DFT results

Formula  Case  Functional  Remark  lg(A/s⁻¹) for the forward reaction of the adsorbed reactant, T = 250 °C  log10 k_fwd (k_fwd in s⁻¹, adsorbed reactant) at 250 °C
non-crystalline HfO₂ with 6.7 surface OH groups per square nanometer  reaction O-H* + HfCp2Cl2 → O-Hf(C5H5)Cl2* + CpH (HfCp2Cl2 = dichlorobis(cyclopentadienyl)hafnium) at a full inhibitor layer of bis(dimethylamino)dimethylsilane (bound by SiMe2(NMe2)2 + H* → SiC4H12N* + C2H7N; 1.7 per nm²), 10 Pa gas pressure, 1.19 nm² cell  transition-state theory on r2SCAN+rVV10  not checked against measurements; from a constrained structure, not a true saddle; one patch of a glass that a learned potential made; with estimated vibrations  11.6  -12.1
non-crystalline SiO₂ with 4.1 surface OH groups per square nanometer  reaction O-[C3H9Si]* + Mo(NtBu)2(NMe2)2 → O-Mo(NtBu)2(NMe2)* + [C3H9Si]NMe2 (Mo(NtBu)2(NMe2)2 = bis(tert-butylimido)bis(dimethylamido)molybdenum) at a full inhibitor layer of (dimethylamino)trimethylsilane (bound by SiMe3(NMe2) + H* → SiC3H9* + C2H7N; 2.8 per nm²), less one molecule per cell,, 10 Pa gas pressure, 1.45 nm² cell  transition-state theory on r2SCAN+rVV10  not checked against measurements; an unconfirmed saddle; one patch of a glass that a learned potential made; the slab has a lower form; with estimated vibrations  11.3  -9.1
bare (0001) face of cobalt  reaction MoOF4 → MoF4* + O*, 10 Pa gas pressure, 0.84 nm² cell  transition-state theory on r2SCAN+rVV10  this method missed its lab check on sticking probabilities; a higher saddle may lie on the way; a lower path may exist; a structure isn't fully relaxed; the adsorbed molecule has a nearly broken bond; with estimated vibrations  13.1  5.2
non-crystalline Al₂O₃ with 7.2 surface OH groups per square nanometer  reaction O-H* + Mo(NtBu)2(NMe2)2 → O-Mo(NtBu)2(NMe2)* + HNMe2 (Mo(NtBu)2(NMe2)2 = bis(tert-butylimido)bis(dimethylamido)molybdenum) at a full inhibitor layer of aniline (bound by aniline + OH* → C6H6N* + H2O; 4.5 per nm²), 10 Pa gas pressure, 1.11 nm² cell  transition-state theory on r2SCAN+rVV10  not checked against measurements; a surface atom is drawn up, over an unknown barrier; crowded by its periodic images; from a constrained structure, not a true saddle; one patch of a glass that a learned potential made; the slab has a lower form; with estimated vibrations  10.2  -89.4
a-Si₃N₄ slab terminated by NH₂ (4.3 nm⁻²) and NH (4.3 nm⁻²)  reaction N-H* + MoO2(acac)2 → N-MoO(OH)(acac)2* (MoO2(acac)2 = bis(acetylacetonato)dioxomolybdenum), 10 Pa gas pressure, 2.33 nm² cell  transition-state theory on r2SCAN+rVV10  this method missed its lab check on sticking probabilities; its edge-sharing tetrahedra may be unusually reactive; one patch of a glass that a learned potential made; the slab has a lower form; with estimated vibrations  12.6  5.0
Cu₂O(100) with 5.6 bridging OH per 100 Å² (model for the native oxide on copper)  reaction Mo(MeCp)(CO)2(NO) → Mo(CO)2(NO)* + MeCp* (Mo(MeCp)(CO)2(NO) = dicarbonyl(methylcyclopentadienyl)(nitrosyl)molybdenum), 10 Pa gas pressure, 1.43 nm² cell  transition-state theory on r2SCAN+rVV10  this method missed its lab check on sticking probabilities; with estimated vibrations  12.3  -3.6
bare (110) face of molybdenum  reaction Ti(NMe2)4 → Ti(NMe2)3* + NMe2* (Ti(NMe2)4 = tetrakis(dimethylamido)titanium), 10 Pa gas pressure, 1.12 nm² cell  transition-state theory on r2SCAN+rVV10  this method missed its lab check on sticking probabilities; with estimated vibrations  13.2  8.3
non-crystalline Ta₂O₅ with 4.7 surface OH groups per square nanometer  reaction [C4H9S]* + Ru(EtCp)2 → EtCp* + [C4H9S]Ru(EtCp) (Ru(EtCp)2 = bis(ethylcyclopentadienyl)ruthenium) at a full inhibitor layer of butanethiol (bound by BuSH + OH* → C4H9S* + H2O; 3.1 per nm²), less one molecule per cell,, 10 Pa gas pressure, 1.27 nm² cell  transition-state theory on r2SCAN+rVV10  not checked against measurements; from a constrained structure, not a true saddle; one patch of a glass that a learned potential made; the products lie above the transition state; the slab has a lower form; with estimated vibrations  12.0  -10.7